Simulation summary

| Crystal | Symmetry | System | Functional | Remark | Result |
|---|---|---|---|---|---|
| VTi₃O₈ | Cm, monoclinic | -1.5% biaxial strain in the (001) plane | MACE-MPA-0 (machine-learned potential) | - | energy difference ΔE with respect to the unstrained lattice 4.492 meV/atom; mean biaxial stress (tension positive) -3.910 GPa |
| SnSiO₄ | C2, monoclinic | -3% uniaxial strain along [001] | GGA-PBE | - | energy difference ΔE with respect to the unstrained lattice 1.911 meV/atom; uniaxial normal stress (compression negative) -0.945 GPa |
| wurtzite CdS | P63mc | -1.6% uniaxial strain along [11-20] | SevenNet-l3i5 (machine-learned potential) | - | energy difference ΔE with respect to the unstrained lattice 0.901 meV/atom; uniaxial normal stress (compression negative) -0.685 GPa |
| WMoS2Se2 | Pm | +2% biaxial strain in the (001) plane, other dimensions held | rev-vdW-DF2 | doubtful: it includes the strain energy of another functional's geometry | energy difference ΔE with respect to the unstrained lattice -0.824 meV/atom |
| GaAl₂In₃Se₆ | - | two-dimensional structure, +2.25% biaxial strain in its plane | PET-MAD-S 1.6+D3(BJ) (machine-learned potential) | - | energy difference ΔE with respect to the unstrained lattice 8.357 meV/atom; mean normal membrane stress (tension positive) 1.735 N/m |
| tetragonal tungsten disilicide | - | +2.4% uniaxial strain along [110], other dimensions held | PET-OMAD-S (machine-learned potential) | - | energy difference ΔE with respect to the unstrained lattice 10.02 meV/atom; uniaxial normal stress (compression negative) 9.720 GPa |
| SrCaO2 | R-3m | +2.4% uniaxial strain along [0001], other dimensions held | LDA | - | energy difference ΔE with respect to the unstrained lattice 5.588 meV/atom; uniaxial normal stress (compression negative) 5.060 GPa |
| alpha-lead monoxide | - | -1% biaxial strain in the (001) plane | rev-vdW-DF2 | - | energy difference ΔE with respect to the unstrained lattice 1.477 meV/atom; mean biaxial stress (tension positive) -1.090 GPa |
| Mg₇SeTe₆ | R3̄m, rhombohedral | -1.2% biaxial strain in the (0001) plane | PET-OMat-S+D3(BJ) (machine-learned potential) | - | energy difference ΔE with respect to the unstrained lattice 2.414 meV/atom; mean biaxial stress (tension positive) -1.360 GPa |
| AuCsBr₂Cl | Cm, monoclinic | +1% biaxial strain in the (100) plane | PET-OMat-S+D3(BJ) (machine-learned potential) | - | energy difference ΔE with respect to the unstrained lattice 0.498 meV/atom; mean biaxial stress (tension positive) 0.250 GPa |
| MgScAlO4 | R3m | +0.5% biaxial strain in the (0001) plane | MACE-MPA-0 (machine-learned potential) | - | energy difference ΔE with respect to the unstrained lattice 0.524 meV/atom; mean biaxial stress (tension positive) 1.499 GPa |
| orthorhombic tridymite (SiO2) | C2221 | -2.4% biaxial strain in the (100) plane, other dimensions held | GGA-PBEsol | - | energy difference ΔE with respect to the unstrained lattice 5.840 meV/atom; mean biaxial stress (tension positive) -2.180 GPa |
| Sn₄PbSeTe₄ | I4/mmm, tetragonal | +2% biaxial strain in the (001) plane, other dimensions held | LDA | - | energy difference ΔE with respect to the unstrained lattice 10.02 meV/atom; mean biaxial stress (tension positive) 2.542 GPa |
| CeBaO₂F₂ | R3m, rhombohedral | -1% biaxial strain in the (10-10) plane | GGA-PBE | - | energy difference ΔE with respect to the unstrained lattice 1.179 meV/atom; mean biaxial stress (tension positive) -0.933 GPa |
| rutile MgF2 | P42/mnm | -2% biaxial strain in the (001) plane | SevenNet-0 (machine-learned potential) | - | energy difference ΔE with respect to the unstrained lattice 4.892 meV/atom; mean biaxial stress (tension positive) -3.586 GPa |
| Ni₃PtSi₄ | R3, rhombohedral | -3% biaxial strain in the (0001) plane | PET-OMat-S (machine-learned potential) | - | energy difference ΔE with respect to the unstrained lattice 12.48 meV/atom; mean biaxial stress (tension positive) -5.208 GPa |
| Ta₃Zr₂C₅ | R3̄m, rhombohedral | -3.6% biaxial strain in the (0001) plane | MACE-MPA-0 (machine-learned potential) | - | energy difference ΔE with respect to the unstrained lattice 63.96 meV/atom; mean biaxial stress (tension positive) -24.87 GPa |
| LiInTe2 | R3m | -1% biaxial strain in the (0001) plane | optB88-vdW | doubtful: it includes the strain energy of another functional's geometry | energy difference ΔE with respect to the unstrained lattice 4.377 meV/atom |
| NiFeO₂ | C2/m, monoclinic | +1% uniaxial strain along [010], other dimensions held | SevenNet-l3i5 (machine-learned potential) | doubtful: it relaxed to a cell whose proportions differ from the given one's by over 8% | energy difference ΔE with respect to the unstrained lattice 0.997 meV/atom; uniaxial normal stress (compression negative) 3.138 GPa |
| wurtzite aluminium phosphide | - | +2% uniaxial strain along [1-100] | PET-OMAD-S (machine-learned potential) | - | energy difference ΔE with respect to the unstrained lattice 2.916 meV/atom; uniaxial normal stress (compression negative) 2.279 GPa |
| TaNb3As2Bi2 | Pmm2 | +4.5% uniaxial strain along [001] | LDA | - | energy difference ΔE with respect to the unstrained lattice 14.22 meV/atom; uniaxial normal stress (compression negative) 5.093 GPa |
| TaPb₂ScO₆ | Amm2, orthorhombic | +2% biaxial strain in the (001) plane | PET-OMat-S (machine-learned potential) | - | energy difference ΔE with respect to the unstrained lattice 8.321 meV/atom; mean biaxial stress (tension positive) 4.556 GPa |
| BaSrTi₂O₆ (BST50) | P4/mmm, tetragonal | -0.75% biaxial strain in the (001) plane | PET-OMat-S (machine-learned potential) | - | energy difference ΔE with respect to the unstrained lattice 1.483 meV/atom; mean biaxial stress (tension positive) -2.531 GPa |
| NbZr₂AlO₈ | I4̄, tetragonal | -1% uniaxial strain along [001] | r²SCAN | - | energy difference ΔE with respect to the unstrained lattice 1.101 meV/atom; uniaxial normal stress (compression negative) -3.029 GPa |
| Cd3SSeTe | P3m1 | +3% biaxial strain in the (0001) plane, other dimensions held | LDA | - | energy difference ΔE with respect to the unstrained lattice 18.10 meV/atom; mean biaxial stress (tension positive) 3.317 GPa |
| NaCl-type magnesium telluride | - | +1.5% biaxial strain in the (001) plane, other dimensions held | r²SCAN | - | energy difference ΔE with respect to the unstrained lattice 3.908 meV/atom; mean biaxial stress (tension positive) 1.679 GPa |
| WMoS4 | - | sheet, -2% biaxial strain in its plane | GGA-PBE | - | energy difference ΔE with respect to the unstrained lattice 13.41 meV/atom; mean normal membrane stress (tension positive) -3.685 N/m |
| GaNi₆Si | P4/mmm, tetragonal | +1% uniaxial strain along [110] | SevenNet-l3i5 (machine-learned potential) | - | energy difference ΔE with respect to the unstrained lattice 0.669 meV/atom; uniaxial normal stress (compression negative) 1.908 GPa |
| SnSiGe₂ | R3m, rhombohedral | -1% biaxial strain in the (10-10) plane | PET-OMAD-S (machine-learned potential) | - | energy difference ΔE with respect to the unstrained lattice 1.692 meV/atom; mean biaxial stress (tension positive) -1.123 GPa |
| SnGeSiN₄ | P2₁/m, monoclinic | -3% biaxial strain in the (001) plane | LDA | - | energy difference ΔE with respect to the unstrained lattice 22.25 meV/atom; mean biaxial stress (tension positive) -9.396 GPa |
| L12 Ni3Fe | Pm-3m | -1.2% biaxial strain in the (001) plane | EAM (force field) | - | energy difference ΔE with respect to the unstrained lattice 1.684 meV/atom; mean biaxial stress (tension positive) -2.111 GPa |
| Ag₃TlSe₂ | C2/m, monoclinic | -2.4% biaxial strain in the (001) plane, other dimensions held | GGA-PBE | - | energy difference ΔE with respect to the unstrained lattice 7.797 meV/atom; mean biaxial stress (tension positive) -2.209 GPa |